Compound; Space group; Case; Functional; Result
monoclinic TaNb₃As₂P₂; Cm, no. 8; -; PBE; "lattice constant a 12.06 Å; lattice constant b 3.405 Å; lattice constant c 6.830 Å; density 8.286 g/cm³; mean distance to the nearest neighbour 2.560 Å; β of the conventional cell 106.3 °"
rhombohedral Al₄C₂Ge; R3m, no. 160; P = 4 GPa; LDA; "lattice constant a 3.171 Å; lattice constant c 32.22 Å; density 3.632 g/cm³; mean distance to the nearest neighbour 2.082 Å; shortest distance from Ge to its first shell of neighbours 2.490 Å; longest distance from Ge to its first shell of neighbours 2.490 Å"
orthorhombic Ag₃In₃Sn₂; Pmm2, no. 25; P = 1 GPa; r2SCAN; "lattice constant a 4.492 Å; lattice constant b 6.268 Å; lattice constant c 6.507 Å; density 8.207 g/cm³; mean distance to the nearest neighbour 2.898 Å; shortest distance from Ag to its first shell of neighbours 2.807 Å"
monoclinic Ru₂GeSi; P2₁, no. 4; -; PBEsol; "lattice constant a 4.755 Å; lattice constant b 4.763 Å; lattice constant c 4.770 Å; density 9.312 g/cm³; mean distance to the nearest neighbour 2.412 Å; β of the conventional cell 90.95 °"
tetragonal KLaMn₂O₆; P4/mmm, no. 123; magnetic ordering: ferromagnetic; PBEsol; "lattice constant a 3.785 Å; lattice constant c 7.628 Å; density 5.831 g/cm³; mean distance to the nearest neighbour 2.037 Å"
monoclinic TiNiGeSi; Pm, no. 6; +1% [100] uniaxial strain; PBEsol; "lattice constant a 6.003 Å; lattice constant b 2.881 Å; lattice constant c 6.470 Å; density 6.153 g/cm³; mean distance to the nearest neighbour 2.421 Å; shortest distance from Si to its first shell of neighbours 2.341 Å"
triclinic NdFe₃Co₄O₁₂; P1, no. 1; -; PBE+U; "lattice constant a 6.437 Å; lattice constant b 6.497 Å; lattice constant c 6.544 Å"
rhombohedral In₃AlO₆; R3, no. 146; -; PBE; "lattice constant a 5.392 Å; lattice constant c 14.26 Å; density 6.485 g/cm³; mean distance to the nearest neighbour 2.017 Å"
monoclinic Sr₂HfRuO₆; C2/m, no. 12; under biaxial strain of +3% in the (001) plane; r2SCAN; "lattice constant a 10.09 Å; lattice constant b 5.823 Å; lattice constant c 5.637 Å; density 6.899 g/cm³; mean distance to the nearest neighbour 2.127 Å; shortest distance from Sr to its first shell of neighbours 2.581 Å"
monoclinic Zr₂NbWC₄; C2/m, no. 12; +2.4% [100] uniaxial strain; r2SCAN; "lattice constant a 10.98 Å; lattice constant b 3.190 Å; lattice constant c 5.537 Å; density 8.825 g/cm³; mean distance to the nearest neighbour 2.249 Å; shortest distance from Zr to its first shell of neighbours 2.321 Å"
orthorhombic TiW₂HfSi₄; Pmm2, no. 25; under biaxial strain of -1.2% in the (001) plane; LDA; "lattice constant a 2.933 Å; lattice constant b 7.820 Å; lattice constant c 5.183 Å; density 9.865 g/cm³; mean distance to the nearest neighbour 2.552 Å; shortest distance from Hf to its first shell of neighbours 2.676 Å"
Ga3AlO6; R3; +2% biaxial strain in the (0001) plane; PBE; "lattice constant a 5.101 Å; lattice constant c 13.33 Å; density 5.510 g/cm³; mean distance to the nearest neighbour 1.950 Å; shortest distance from Al to its first shell of neighbours 1.922 Å; longest distance from Al to its first shell of neighbours 2.004 Å"
MgSnSiO5; Amm2; +0.8% uniaxial strain along [001]; r2SCAN; "lattice constant a 9.816 Å; lattice constant b 3.689 Å; lattice constant c 9.836 Å; density 4.683 g/cm³; mean distance to the nearest neighbour 1.866 Å; shortest distance from Si to its first shell of neighbours 1.683 Å"
trigonal Ge₃Si; P3m1, no. 156; under biaxial strain of -0.75% in the (0001) plane; PBEsol; "lattice constant a 3.936 Å; lattice constant c 13.05 Å; density 4.667 g/cm³; mean distance to the nearest neighbour 2.415 Å; shortest distance from Ge to its first shell of neighbours 2.403 Å; longest distance from Ge to its first shell of neighbours 2.467 Å"
hexagonal AgInSn₂; P-6m2, no. 187; -; r2SCAN; "lattice constant a 4.517 Å; lattice constant c 11.79 Å; density 7.337 g/cm³; mean distance to the nearest neighbour 2.886 Å"
monoclinic Ga₆AlInP₈; Pm, no. 6; -; PBE; "lattice constant a 6.807 Å; lattice constant b 3.933 Å; lattice constant c 13.05 Å; density 3.900 g/cm³; mean distance to the nearest neighbour 2.388 Å; β of the conventional cell 100.0 °"